PBEsol predicts that perovskite PdCaH3 [Pm-3m] has a density of 4.997 g/cm³, a mean distance to the nearest neighbour of 1.991 Å, a lattice constant a of 3.676 Å and a mean distance from the Pd site to its 6 nearest neighbours of 1.838 Å. PET-OMAD-S (machine-learned potential) gives monoclinic Si4C [Cm] (-0.5% biaxial strain in the (0001) plane) a volume of 15.6 Å³/atom.